We ran MACE-MPA-0 (machine-learned potential) on WSn3STe7 (Pm) (remark: doubtful: it includes the strain energy of another functional's geometry) and found that its enthalpy of formation is -0.10 eV per atom. We ran DFT-LDA on MgMnSeTe (Pm) (remark: doubtful: it includes the strain energy of another functional's geometry) and found that its enthalpy of formation is -0.41 eV per atom. In the lab, CuSe (P63/mmc) shows a formation enthalpy of -39.5 kJ/mol, or -0.205 eV/atom (298 K). When CuSe (P4/nmm) is calculated with r2SCAN meta-GGA (remark: doubtful: it includes the strain energy of another functional's geometry), the enthalpy of formation is -0.12 eV per atom. We ran PBE+U on Ba2NiAs2O8 (C2/m) and found that its enthalpy of formation is -2.31 eV per atom. When SiGe (R-3m) is calculated with RPBE (remark: doubtful: it includes the strain energy of another functional's geometry), the enthalpy of formation is 0.03 eV per atom. We ran r2SCAN meta-GGA on AgAlSeS (I2_12_12_1) and found that its enthalpy of formation is -0.83 eV per atom. When Ru4Sn3Si (R3) is calculated with PET-MAD-S 1.6 (machine-learned potential), the enthalpy of formation is -0.11 eV per atom. We ran GGA-PBE on MoSeTe (P6_3mc) (remark: doubtful: it includes the strain energy of another functional's geometry) and found that its enthalpy of formation is -0.38 eV per atom. When In4NPAs2 (P1) (P1 configuration, 50% heteroatomic pairs) is calculated with r2SCAN+D3(BJ)-ATM (remark: doubtful: it includes the strain energy of another functional's geometry), the enthalpy of formation is -0.19 eV per atom. When CuAl5Se8 (F-43m) is calculated with TPSS (remark: doubtful: it includes the strain energy of another functional's geometry), the enthalpy of formation is -0.81 eV per atom. We ran r2SCAN meta-GGA on AgTa3O8 (Pmmn) (remark: doubtful: it includes the strain energy of another functional's geometry) and found that its enthalpy of formation is -2.71 eV per atom. When FePt2Ni (P2/m) is calculated with GGA-PBEsol, the enthalpy of formation is -0.10 eV per atom.